First-principles data

| Crystal | System | Theory | Remark | Result |
|---|---|---|---|---|
| amorphous In-Ga-Zn oxide (In:Ga:Zn = 2:1:3) | Zn atom (neighbours O at 2.01, 2.01, 2.04, 2.11 and 2.16 Å; nearest metal Zn at 2.92 Å; 2.62 Å from the defect) at interstitial H (charge +1; as a hydroxyl; nearest metals Zn at 2.3 Å, Zn at 2.5 Å, Zn at 2.5 Å, Zn at 2.6 Å and Ga at 2.8 Å) | r2SCAN | not checked against measurements; a learned potential made the glass; without the cell's charged background, about 0.2 eV higher per unit of positive charge; with the core hole its sign may differ | initial-state ΔBE(Zn 1s) vs. the Zn mean in the defect-free film -0.23 eV; defect-induced initial-state shift in the Zn 1s binding energy of the same atom 0.35 eV |
| diamond cubic Si | selenium–hydrogen defect pair (Se_Si–Hᵢ), most stable geometry for each charge state | HSE06 | a charge isn't stable at this strain | E_v-referenced +1/0 charge-state transition energy at -2% biaxial strain in the (001) plane, most favourable orientation 0.944 eV; E_v-referenced +1/0 charge-state transition energy at +2% biaxial strain in the (001) plane, most favourable orientation 0.888 eV; Fermi level above E_V at which the stable charge state changes between +1 and 0, for the lowest-energy defect orientation at -1% strain under uniaxial stress along [110] 1.032 eV; Fermi level above E_V at which the stable charge state changes between +1 and 0, for the lowest-energy defect orientation at +1% strain under uniaxial stress along [110] 1.085 eV |
| one Ru atom coadsorbed with 0.25 monolayer of I on Co(0001) | - | r2SCAN+rVV10 | not checked against measurements; the search for paths was incomplete; the added element's arrangement is assumed | adatom migration barrier for hopping in the second most favorable direction 0.355 eV |
| MoI₄ + SiH₂Cl₂ → Mo(SiHCl₂)I₃ + HI (silylation, gas phase) | - | ωB97X-D3(BJ) | - | length of the new molybdenum–silicon bond in the first reaction product 2.43 Å; Mayer bond order (MBO) of the newly formed Mo–Si bond in the first product 1.00; Hirshfeld atomic charge of molybdenum in product 1 0.30 e; H-I distance (new bond, second product) 1.61 Å; Mayer bond index for the H-I bond formed in the second product 0.99 |